Calculated properties

Crystal	Symmetry	Method	r2SCAN band gap with spin-orbit coupling [eV]
InAsO4	Cmcm	r2SCAN + spin-orbit coupling	2.32
Cs3Sr2Cl7	I4/mmm	r2SCAN + spin-orbit coupling	5.71
AuBa2O3	Cmcm	r2SCAN + spin-orbit coupling	2.40
C17H12N2O	P-1	r2SCAN + spin-orbit coupling	1.97
AgO8RhS2	C2/m	r2SCAN + spin-orbit coupling	1.58
C5H5BBrF4N	C2/c	r2SCAN + spin-orbit coupling	3.91
Ag2O8PdS2	P-1	r2SCAN + spin-orbit coupling	1.70
C13H15Cl4NO4	P21	r2SCAN + spin-orbit coupling	3.73
HSe2Sn	Pm	r2SCAN + spin-orbit coupling	0.07
BaAg2SiTe2S2	Fmm2	r2SCAN + spin-orbit coupling	1.22
Cs3H9Mg2Sr	P-3m1	r2SCAN + spin-orbit coupling	3.52
BeBr4KRb	P21/m	r2SCAN + spin-orbit coupling	5.25